First-principles data

| compound | symmetry | case | theory | remark | result |
|---|---|---|---|---|---|
| Ba₆PdCu (0001) | No. 163 | outermost layer half a plane of Cu, subsurface 3 Ba | DFT-r2SCAN | - | outward displacement of the outermost Cu atoms relative to the slab centre -0.12 Å |
| gallium arsenide (GaAs) | - | gallium-vacancy-assisted migration of gallium-site scandium, zinc-blende, -3 charge state | RPA+ on HSE06's orbitals | this method missed its lab check | three-dimensional diffusion barrier 2.07 eV |
| K₃Mn₂O₈ (101̄1) | No. 166 | outermost layer half a plane of K, subsurface K and O | DFT-r2SCAN | - | surface energy 0.3 J m⁻² |
| wurtzite zinc oxide | - | substitutional lithium on the zinc site (LiZn) | DD-RSH-CAM | further charges may be stable | ZPL (e⁻ capture at q = 0) 2.50 eV; Franck–Condon shift for electron capture at charge 0 1.34 eV; mean energy of the phonons coupled to electron capture by a center of charge 0 44 meV; lower limit of the Huang-Rhys parameter for electron capture at q = 0 30.6; classical nonradiative multiphonon (NMP) barrier for electron capture in charge state 0 0.25 eV; emission peak energy for radiative electron capture in charge state 0 1.16 eV |